compound; symmetry; method; remark; result
Y2Co3; Cmce; r²SCAN; -; "largest local spin moment inside an integration sphere 1.81 μB; E(best non-AM order) − E(best AM order) -191 meV per magnetic atom"
GdAcV2O8; I-4m2; r²SCAN; -; magnetic moment at the Gd site 6.91 μB
BaLaNiO4; I4mm; r²SCAN; -; avg. spin mag. moment per Ni (own + induced) 1 μB
SrEuH2I2; P4mm; r2SCAN+rVV10; -; "nearest-neighbour bond length d(Eu–H) 2.47 angstrom; nearest-neighbour bond length d(Sr–H) 2.50 angstrom; nearest-neighbour bond length d(Eu–I) 3.34 angstrom; nearest-neighbour bond length d(Sr–I) 3.37 angstrom"
La7PdBr12; R-3; r2SCAN+rVV10; -; "nearest-neighbour bond length d(La–Pd) 2.89 angstrom; nearest-neighbour bond length d(La–Br) 3.03 angstrom"
HgGaPaO5; C2/c; r²SCAN; -; effective mass of electrons 0.96 mₑ
SrPd2Bi; Pmmn; r2SCAN+rVV10; -; compression modulus 49 GPa
Ca3YS4; Cmmm; r²SCAN; metallic, and in good metals electrons carry most of the heat; "bulk modulus divided by modulus of rigidity 1.45; v_l 6.56 km s⁻¹; transverse acoustic velocity 3.93 km s⁻¹; mean sound velocity v_m 4.35 km s⁻¹; θ_Debye 460 K; minimum lattice thermal conductivity κ_min 1.0 W/mK"
Pd6AlBi; P4/mmm; r²SCAN; -; "size of the Bi NMR quadrupolar coupling C_Q 93.6 MHz; highest Bi NQR frequency 15.6 MHz"
NaSrScF6; P-31c; r²SCAN; -; ΔE_f -4.0 eV per atom
TaS3 (tantalum trisulfide); C2/m; r2SCAN+rVV10; -; "Im ε_inter at ħω = 0.5 eV 2.1; Im ε_inter at ħω = 0.75 eV 2.2; Im ε_inter at ħω = 1 eV 1.6; Im ε_inter at ħω = 1.25 eV 2.8; Im ε_inter at ħω = 1.5 eV 3.2; Im ε_inter at ħω = 2 eV 2.4"
LaRh2In; P4/mmm; r²SCAN; -; "nearest-neighbour bond length d(La–Rh) 2.94 angstrom; nearest-neighbour bond length d(Rh–In) 2.94 angstrom"
Ca3UN4; P2/c; r²SCAN; -; "average atomic basin volume of calcium from Bader analysis 12.4 Å^3; average atomic basin volume of uranium from Bader analysis 15.4 Å^3; average atomic basin volume of nitrogen from Bader analysis 16.5 Å^3"
Sr2NiTeO6; Fm-3m; r2SCAN+U; -; "average partial charge on strontium by Bader partitioning 1.65 e; average partial charge on nickel by Bader partitioning 1.42 e; average partial charge on tellurium by Bader partitioning 3.46 e; average partial charge on oxygen by Bader partitioning -1.36 e"
Cs2Bi2PuS6; C2/m; r2SCAN+rVV10; -; energy separation to the next valence band of the same spin 0.19 eV
K2AcBiTe4; P2/m; r2SCAN+rVV10; -; atomic volume 39 Å³/atom